Simulation summary

## Mn2PtS6 (C2/m)
r2SCAN+rVV10 results
maximum spin moment within an atomic sphere: 3.02 Bohr magnetons

## IrScO4 (P2_1/c)
r²SCAN results
maximum spin moment within an atomic sphere: 0.68 Bohr magnetons
energy of the lowest competing magnetic order relative to the lowest altermagnetic order: -79 meV per magnetic atom

## Al3Pd2Gd (P6/mmm)
r²SCAN results
maximum spin moment within an atomic sphere: 7.11 Bohr magnetons

## Ta2CuBa3O9 (C2/m)
r2SCAN+U results
maximum spin moment within an atomic sphere: 0.75 Bohr magnetons

## Al3VTi6 (P2_1/m)
r²SCAN results
maximum spin moment within an atomic sphere: 1.87 Bohr magnetons

## NbPuCsO6 (Imma)
r2SCAN+U results
maximum spin moment within an atomic sphere: 2.12 Bohr magnetons
energy of the lowest competing magnetic order relative to the lowest altermagnetic order: -3.1 meV per magnetic atom

## Au6Pd2Mn (C2/m)
r²SCAN results
maximum spin moment within an atomic sphere: 4.30 Bohr magnetons

## FeY3Te (P2_1/m)
r2SCAN+rVV10 results
maximum spin moment within an atomic sphere: 2.56 Bohr magnetons

## InMnF4 (P-1)
r2SCAN+U results
maximum spin moment within an atomic sphere: 4.25 Bohr magnetons

## Sr3Mn2Cu2Sb4 (P-3m1)
r2SCAN+rVV10 results
maximum spin moment within an atomic sphere: 4.22 Bohr magnetons

## Y6O (Pnma)
r²SCAN results
maximum spin moment within an atomic sphere: 0.16 Bohr magnetons

## Pt9RhMn2 (P4/mmm)
r²SCAN results
maximum spin moment within an atomic sphere: 4.11 Bohr magnetons

## Han purple (I4/mmm)
r²SCAN results
maximum spin moment within an atomic sphere: 0.67 Bohr magnetons

## Mg2Sc2Y3 (Cmmm)
r²SCAN results
maximum spin moment within an atomic sphere: 0.27 Bohr magnetons

## CrOF (P2_1/c)
r2SCAN+U results
maximum spin moment within an atomic sphere: 2.34 Bohr magnetons
energy of the lowest competing magnetic order relative to the lowest altermagnetic order: -8.3 meV per magnetic atom

## CrTi8Sb2 (Immm)
r²SCAN results
maximum spin moment within an atomic sphere: 0.83 Bohr magnetons

## C8H9BCuF6N4 (P4/nbm)
r2SCAN+rVV10 results
maximum spin moment within an atomic sphere: 0.66 Bohr magnetons

## FeCaSiO5 (C2/c)
r2SCAN+U results
maximum spin moment within an atomic sphere: 3.34 Bohr magnetons
energy of the lowest competing magnetic order relative to the lowest altermagnetic order: -17 meV per magnetic atom

## BaCoCO3F2 (P6_3)
r2SCAN+U results
maximum spin moment within an atomic sphere: 2.56 Bohr magnetons
energy of the lowest competing magnetic order relative to the lowest altermagnetic order: -3.6 meV per magnetic atom

## Mn2LiP3O10 (P2_1/m)
r2SCAN+U results
maximum spin moment within an atomic sphere: 4.25 Bohr magnetons
average spin splitting within 1 eV below the valence band maximum: 0.005 eV
average spin splitting in the lowest 1 eV of unoccupied states: 0.005 eV
energy of the lowest competing magnetic order relative to the lowest altermagnetic order: 0.0 meV per magnetic atom

## Mn2Ta4N (Fd-3m)
r²SCAN results
maximum spin moment within an atomic sphere: 2.39 Bohr magnetons
average spin splitting within 1 eV below the valence band maximum: 0.048 eV
average spin splitting in the lowest 1 eV of unoccupied states: 0.034 eV
max. current spin polarization P_max: 25 %
energy of the lowest competing magnetic order relative to the lowest altermagnetic order: 6.7 meV per magnetic atom

## In3Ti7 (C2/m)
r²SCAN results
maximum spin moment within an atomic sphere: 0.97 Bohr magnetons

## Pt2EuSi2 (I4/mmm)
r²SCAN results
maximum spin moment within an atomic sphere: 6.72 Bohr magnetons

## TaFr2At6 (I4/mmm)
r2SCAN+rVV10 results
maximum spin moment within an atomic sphere: 0.72 Bohr magnetons